Computed values

Within PBE0, a carbon dopant on an oxygen site adjacent to a barium dopant on a hafnium site in monoclinic hafnium oxide [No. 14] is found to have a binding energy (positive = bound) for (Ba_Hf–C_O) (q = +2) formed from Ba_Hf (q = -2) + C_O (q = +4) of 3.66 eV and a binding energy (positive = bound) for (Ba_Hf–C_O) (q = -4) formed from Ba_Hf (q = -2) + C_O (q = -2) of -1.75 eV. Within HSE06, a hafnium dopant on an aluminum site adjacent to a fluorine dopant on an oxygen site in rhombohedral lanthanum aluminate is found to have a binding energy (positive = bound) for (F_O–Hf_Al) (q = +1) formed from F_O (q = +1) + Hf_Al (q = +1) + e⁻ of -0.43 eV. An oxygen vacancy adjacent to a zirconium dopant on a gallium site in monoclinic gallium oxide was studied in HSE06 (remark: Zr_Ga–v_O(+3) is lower with its parts further apart), where its binding energy (positive = bound) for Fermi level at the host's own trapped hole's level equals -1.05 eV and its binding energy (positive = bound) for EF at midgap equals -1.05 eV. A carbon dopant on an oxygen site adjacent to an aluminum dopant on a silicon site in α-quartz silica was studied in r²SCAN (remark: Al_Si–C_O(-3) is lower with its parts further apart; Al_Si–C_O(-3) may not be converged), where its binding energy (positive = bound) for (Al_Si–C_O) (q = -3) formed from Al_Si (q = -1) + C_O (q = -2) equals -2.21 eV.